First-principles data

the reaction Rh(C2H4)2(acac)* → Rh(C2H4)2* + acac* on Rh(211) precovered with 7.9 O per nm² (1.78 nm² cell, acac: acetylacetonate) was studied in harmonic transition-state theory on r2SCAN+rVV10//rev-vdW-DF2 (remark: the same calculation in rev-vdW-DF2 missed its lab check on clean surfaces' barriers; the barrier may be too high, as the path starts above the reactants' lowest state; the saddle has no imaginary mode on a rigid slab; the layer rearranges into a higher form than its reference, and a lower one may exist; any barrier to entering the layer is left out; DFT didn't follow the whole path; the slab's lower magnetic state isn't used; may be too fast, as any rise to the separated fragments isn't counted), where its log10(s<sub>r</sub>) at 300 °C, with s<sub>r</sub> the reactive sticking coefficient without blocking by the layer equals -0.8.
Within harmonic transition-state theory on optB88-vdW//rev-vdW-DF2, the reaction Mo((CH<sub>3</sub>)<sub>3</sub>CN)2(N(CH<sub>3</sub>)<sub>2</sub>)2* → Mo((CH<sub>3</sub>)<sub>3</sub>CN)2(CH<sub>3</sub>NCH<sub>2</sub>)(N(CH<sub>3</sub>)<sub>2</sub>)* + H* on Mo(321) precovered with 16.2 B per nm² (supercell area of 1.67 nm²) (remark: the same calculation in rev-vdW-DF2 missed its lab check on clean surfaces' barriers; the barrier may be far too high, as the path may not begin at the reactant's lowest pose; only an estimate, as no saddle converged; may be too fast, as any rise to the separated fragments isn't counted) is found to have a log10 γ at 300 °C, γ = reaction probability per gas-surface collision of 0.0.
dissociation of adsorbed N<sub>2</sub>H<sub>4</sub> into 2 NH<sub>2</sub>* on Ir(211) precovered with 1.6 EtCp nm⁻² (supercell area of 1.82 nm²) was studied in harmonic transition-state theory on r2SCAN+rVV10//rev-vdW-DF2 (remark: the same calculation in rev-vdW-DF2 missed its lab check on clean surfaces' barriers; any barrier to entering the layer is left out), where its log10(s<sub>r</sub>) at 300 °C, with s<sub>r</sub> the reactive sticking coefficient without blocking by the layer equals 0.0.
the reaction CH3OH* → CH3O* + H* on Ru(10-15) precovered with 8.9 CO per nm² (1.35 nm² cell) was studied in harmonic transition-state theory on r2SCAN+rVV10//rev-vdW-DF2 (remark: the same calculation in rev-vdW-DF2 missed its lab check on clean surfaces' barriers; the layer rearranges into a higher form than its reference, and a lower one may exist; the search may have missed a lower arrangement of the layer; any barrier to entering the layer is left out), where its log10(s<sub>r</sub>) at 300 °C, with s<sub>r</sub> the reactive sticking coefficient without blocking by the layer equals 0.0.